DFT results

According to PBEsol on HSE06 geometries, the iron interstitial in wurtzite GaN (space group P6_3mc) (charge +1, spin 3/2, about C3v symmetry, nucleus: Ga with 4 N at 1.94 to 1.95 Å, 3.83 Å from the atom with the most spin, mean of 3 alike) (remark: the isotropic part lacks core polarization) has an isotropic ⁶⁹Ga hyperfine coupling a of -0.89 MHz and an axial ⁶⁹Ga hyperfine coupling b (A∥ = a + 2b) of 0.43 MHz.